DFT results

With PBE, we obtain for HfLa4O14Ti3 [R-3m, no. 166] (-3.6% (0001) biaxial strain, out-of-plane dimension fixed) a computed band gap of 3.09 eV.
Calculations on tetragonal potassium niobate with GW (G0W0 from PBEsol) yield a computed band gap of 2.86 eV.
With PBEsol, we obtain for Nb2CN [Pmmn] (+1% uniaxial strain along [001]) a computed band gap of 0.00 eV.
With PBE0, we obtain for Hf2Se3Te [Cm, no. 8] (P3m1-ordered) a computed band gap of 0.00 eV.
Calculations on AsNbPTa [Imm2, no. 44] (external pressure of 2.5 GPa) with LAK yield a computed band gap of 0.00 eV.
Calculations on GaAlAsSb [P3m1] (at 1.5 GPa) with HSE06@PBE yield a computed band gap of 0.94 eV.
Calculations on Ce2O6Zr [I4/mmm, no. 139] with PBE yield a computed band gap of 1.91 eV.
With LDA, we obtain for Co3SiSn3 [Cm, no. 8] (+2% (001) biaxial strain, out-of-plane dimension fixed) a computed band gap of 0.00 eV.
With r²SCAN, we obtain for titanium orthosilicate (TiSiO4) [P321, no. 150] a computed band gap of 4.09 eV.
With r²SCAN, we obtain for Br6GeK2Sn [Pm, no. 6] a computed band gap of 3.09 eV.
Calculations on a freestanding sheet of Bi2Br2GeZr with LDA (VWN) yield a computed band gap of 0.00 eV.
Experimentally, unstrained GaAs (F-43m) has a band gap of 1.42 eV (300 K). Calculations on SC16 gallium arsenide [Pa-3, no. 205] (ε_biax = +3% in the (111) plane) with LDA yield a computed band gap of 0.00 eV.